{"formula": "Zn2Cd3SeTe4", "sg": "P1", "xc": "DFT-PBEsol", "harmonic mean of the directional hole effective masses [mₑ]": 0.154}
{"formula": "Y₂Se₂Te", "sg": "Immm", "xc": "DFT-PBEsol", "calculated E_gap [eV]": 1.3}
{"formula": "CuRhMg₂Ba₄", "sg": "P-6m2", "case": "neutral rhodium-on-magnesium antisite defect (RhMg) (next to 3 Rh), 32-atom cell", "xc": "WC", "electronic DOS in a window of about ±0.4 eV centered on the Fermi energy [states/eV per atom]": 0.739}
{"formula": "TaNb2CN2", "sg": "P3m1", "case": "neutral Nb-on-Ta antisite (site 2 of 2), 48-atom cell", "xc": "r²SCAN-L", "electronic DOS in a window of about ±0.4 eV centered on the Fermi energy [states/eV per atom]": 0.323}
{"formula": "KIBr₂(11-20)", "sg": "R-3m", "case": "7.9 Å film", "xc": "SevenNet-0 (machine-learned potential)", "surface formation energy [J/m^2]": 0.1}
{"formula": "CdMgSeTe(11-20)", "sg": "R3m", "case": "8.8 Å film", "xc": "HISS+SOC", "calculated E_gap [eV]": 2.9}
{"formula": "Sc4HfAl2", "sg": "R-3m", "case": "(0001) surface, 14.5 Å film", "xc": "DFT-HSE06", "calculated E_gap [eV]": 0.0}
{"formula": "VSe2", "sg": "Cmce", "xc": "rVV10", "calculated E_gap [eV]": 0.0}
{"formula": "Al₃In₂Sb₅", "sg": "Cm", "case": "tin dopant on an indium site (SnIn), 1 in 6", "xc": "vdW-DF-cx", "remark": "doubtful: it includes the strain energy of another functional's geometry", "ΔE_sub [eV]": 0.8}
{"formula": "NiAs-type SnPt", "case": "gold dopant on a tin site (AuSn), 1 in 16", "xc": "DFT-PBEsol", "electronic DOS in a window of about ±0.4 eV centered on the Fermi energy [states/eV per atom]": 0.363}
{"formula": "InAlN₂", "sg": "Cmmm", "xc": "DFT-r2SCAN", "Voigt–Reuss–Hill shear modulus [GPa]": 70.00, "E_VRH [GPa]": 183.6, "formation energy referenced to the P42/mnm phases of AlN and InN [meV atom⁻¹]": 46.72, "Poisson's ratio (Hill)": 0.311, "empirically estimated Vickers hardness [GPa]": 10.57, "polycrystalline longitudinal elastic wave velocity vl [km s⁻¹]": 6.962}
{"formula": "GaIn₄P₅(100)", "sg": "I-4m2", "case": "8.2 Å film", "xc": "DFT-r2SCAN", "surface formation energy [J/m^2]": 0.7}